crystal	symmetry	system	experiment	theory	calculated energy gap [eV]
orthorhombic iron disilicide	-	-	band gap = 0.89 eV (β, direct, optical absorption)	HSEsol	1.64
ZnBeO2	Pna21	-	-	HSE06	4.79
Rb2Mg3H8	C2/m	-	-	r2SCAN	3.52
Rb2Mn3O4	C2/c	-	-	r²SCAN+U	1.46
rocksaline MgMoN2	-	-	-	an optimally tuned hybrid with spin-orbit coupling	1.14
La4Mo2O11	P42/n	-	-	r2SCAN	1.29
NaSrYH6	P3	-	-	HSE06	4.06
RbAlP	C2/m	-	-	HSE06	1.17
Y3CoAl3	C2/m	-	-	r2SCAN	0.00
Rb3AuSn4	Pmmn	start: r²SCAN	-	GW (G₀W₀@r²SCAN)	1.21
RbCuO2	Cmcm	-	-	HSE06	3.02
Hg2SiSe2S2	C2	-	-	HSE06	1.75
La2Pt2O7	Fd-3m	-	-	HSE06	2.50
GeV4Te4S4	F-43m	-	-	HSE06	0.27
InTeS	P21/c	-	-	evGW0	0.78
Cu3ScO6	Cmmm	-	-	HSE06	1.83
In2Si2O7	C2/m	-	-	GW (G₀W₀@r²SCAN)	5.74
V5As3	P63/mcm	-	-	r2SCAN	0.00
CuTaF6	P42/mcm	-	-	HSE06	2.98
ScAl3N4	Amm2	-	-	HSE06	4.13
FeVTe3	P21/m	-	-	HSE06	0.00
Ag2Ga2TeS3	C2	-	-	HSE06	1.91
BaTeS3	Pnma	-	-	HSE06	2.68
MgGeAsP	I212121	-	-	HSE06	1.94
magnesium zirconate	R3c	-	-	r²SCAN0	7.69
BaMg2(PO4)2	R-3	-	-	HSE06	7.48
YFe4Si2	Pnnm	-	-	r2SCAN	0.00
LiMnO4·3H2O	P63mc	-	-	HSE06	3.46
Sc2Ni3Ga5	Cmc21	-	-	r2SCAN	0.00
Sr2Sc2(B2O5)(BO3)2	P-1	-	-	HSE06	6.47
ordered Mg0.8Zn0.2O	I4/m	-	-	HSE06	5.22
ZrP2O7	Pnnm	-	-	evGW0	8.16